Computed values

* orthorhombic Ca5Ga6O14 (Cmc21, #36): derived from the study of a defect (r²SCAN, against HSE06's band edges), and from the study of self-trapping (r²SCAN, with the carrier's self-interaction removed) ΔE for replacing h⁺ with H⁺ -1.41 eV
* monoclinic In4Se3S2 (C2/m, #12): r²SCAN+rVV10 (remark: with most of the surface rearranged) particle elongation (Gibbs–Wulff construction) 1.32, flatness of the equilibrium crystal habit 1.08, area fraction of the dominant facet family in the Wulff shape 29 %, ⟨γ⟩_Wulff 0.35 J m-2, energy of formation of a 5 nm nanocrystal -0.573 eV atom⁻¹, degree of sphericity of the equilibrium crystal habit 0.893
* trigonal Ti3NbAl2 (P-3m1, #164), (0001) facet: DFT-r2SCAN E_vac − E_F 3.43 eV
* monoclinic Ta3O6N (Cm, #8): DFT-HSE06 calculated E_g (direct) 3.75 eV, ρ_calc 7.92 g cm⁻³, energy relative to the most stable decomposition products -5 meV atom⁻¹
* monoclinic LiMgAlSe3 (P21, #4): DFT-r2SCAN formation energy from the elements -1.33 eV atom⁻¹
* zinc blende magnesium telluride, (110) facet: DFT-r2SCAN ionization energy 6.11 eV
* NaLaTi2O6 (R3): DFT-HSE06 calculated VBM–CBM gap 3.89 eV
* YWB4 (Immm), (112) surface: DFT-r2SCAN E_surf 1.51 J m-2
* CsGaS3 (P21/c), gap: HSE06: the Bethe-Salpeter equation (on r²SCAN's bands) BSE-calculated electron–hole binding energy of the lowest-lying spin-singlet exciton 1.447 eV, E(first bright exciton) − E(S_1) 593 meV, energy of the first non-dark singlet exciton relative to the lowest singlet 0.000 meV, total oscillator strength density of the lowest-lying bright exciton 0.11 per nm³, polarization-maximized oscillator strength of the lowest bright excitonic transition 0.3 per nm³, singlet–triplet exchange splitting of the lowest exciton 639.1 meV
* orthorhombic Ca2Rh2Al (Immm, #71): DFT-r2SCAN ρ_calc 5.09 g cm⁻³, energy relative to the most stable decomposition products 5 meV atom⁻¹, E_coh 4.40 eV atom⁻¹, DOS(E_F) 0.42 per eV per atom
* monoclinic Ti3SnO8 (P2/m, #10): DD-r²SCANH with spin-orbit coupling calculated VBM–CBM gap 3.72 eV
* monoclinic Mg3Ta2O8 (C2/c, #15), (110) facet: DFT-r2SCAN E_surf 0.85 J m-2
* Ba2YAlTe5 (Cmc21): DFT-HSE06 calculated VBM–CBM gap 1.71 eV
* Ag2CdSiTeSe3 (Cm): DFT-HSE06 calculated VBM–CBM gap 1.18 eV
* PtGe (P63/mmc): DFT-r2SCAN calculated VBM–CBM gap 0.00 eV; vs experiment: PtGe (phase not stated): band gap 0 eV (a metal, no gap)
* tetragonal CaZn2Al2 (I4/mmm, #139): DFT-r2SCAN formation energy from the elements -0.34 eV atom⁻¹
* monoclinic Ba4Mg (C2/m, #12), (20-1) facet: DFT-r2SCAN (remark: on the first side of (20−1), next to Ba) E_a(NH3(g) dissociative adsorption, r2SCAN) 0.33 eV, dissociation barrier of adsorbed NH3 (r2SCAN) 0.91 eV, E_TS(NH3 dissociation, r²SCAN) 0.33 eV
* orthorhombic Rb2Zn5As4 (Cmcm, #63), (100) facet: DFT-r2SCAN r2SCAN molecular adsorption energy of H2 -0.06 eV
* orthorhombic La3Si2O (Cmmm, #65): r²SCAN+rVV10 average volume per atom 23.1 Å³ per atom
* MgCd2ZnTe4 (I-4): r²SCAN+rVV10 hydrogenic donor ionization energy E_D 20.4 meV, orbit radius of a donor electron in the hydrogenic model 37.0 Å, ε_static (point-charge screening) 9.5
* L12 Cu3Ag (Pm-3m), interstitial Al: DFT-r2SCAN insertion voltage V_ins (one Al atom added) -0.13 V, excess volume of the cell with one added Al atom over the pristine cell 20.5 Å³, net cell magnetic moment change ΔM for one added Al atom 0.00 μB
* orthorhombic La3CuSn2 (Pnma, #62), (001) facet: r²SCAN+rVV10 E_surf 1.02 J m-2
* monoclinic Ca3Ga2P4 (C2/c, #15): HSE06 with spin-orbit coupling calculated VBM–CBM gap 1.66 eV
* trigonal MgCd4O5 (P3m1, #156): DFT-r2SCAN net magnetization 0.00 μ_B/atom